4H-SiC:As (P63mc, [As] = 1.0×10²¹ cm⁻³, 2.08% of Si sites), periodic neutral impurity centers of 3m symmetry, pseudo-cubic site with a first shell of 4 C, pristine r2SCAN lattice vectors, non-SOC calculation
functional: LAK on r²SCAN geometries
remark: not checked against measurements; another form is close in energy, and other methods may prefer it
shift on doping of the lowest level into which the conduction band edge splits: -0.130 eV
spectral weight of the lowest level into which the conduction band edge splits: 24 %
shift on doping of the second-lowest level into which the conduction band edge splits: -0.061 eV
spectral weight of the second-lowest level into which the conduction band edge splits: 72 %

3C-SiC (F-43m) with Sb on 3.12% of the C sites (1.5×10²¹ cm⁻³), periodic array of neutral dopants, at the undoped r2SCAN lattice, no spin-orbit coupling
functional: HSE06 on r²SCAN geometries
remark: not checked against measurements
shift on doping of the lowest level into which the conduction band edge splits: -0.601 eV
spectral weight of the lowest level into which the conduction band edge splits: 31 %
shift on doping of the second-lowest level into which the conduction band edge splits: 0.058 eV
spectral weight of the second-lowest level into which the conduction band edge splits: 66 %

GaN (space group P63mc) doped with 2.7×10²¹ cm⁻³ S (6.25% of the N sublattice), non-SOC calculation, ordered array of neutral impurities, host at its undoped r2SCAN lattice constants
functional: r2SCAN
remark: not checked against measurements; its carriers are neither clearly free nor bound; the conduction band edge is ill-defined
shift on doping of the lowest level into which the conduction band edge splits: -0.254 eV
spectral weight of the lowest level into which the conduction band edge splits: 79 %
shift on doping of the second-lowest level into which the conduction band edge splits: 1.210 eV
spectral weight of the second-lowest level into which the conduction band edge splits: 15 %

Ge (Fd-3m) with Si on 3.12% of the Ge sites (1.4×10²¹ cm⁻³), periodic array of neutral dopants, at the undoped r2SCAN lattice, no spin-orbit coupling, conduction band edge taken at L
functional: LAK on r²SCAN geometries
remark: not checked against measurements
shift on doping of the lowest level into which the conduction band edge splits: -0.019 eV
spectral weight of the lowest level into which the conduction band edge splits: 74 %
shift on doping of the second-lowest level into which the conduction band edge splits: 0.086 eV
spectral weight of the second-lowest level into which the conduction band edge splits: 25 %